Q: What does HSE06 give for MgRu3Si4 (P-1)?
A: The theoretical minimum direct band gap is 0.51 eV and the theoretical band gap in the presence of spin-orbit coupling is 0.51 eV.

Task: estimate the HSE06 result for Ac2Pb2O7 (No. 227).
Answer: theoretical minimum direct band gap 1.83 eV and theoretical band gap in the presence of spin-orbit coupling 1.80 eV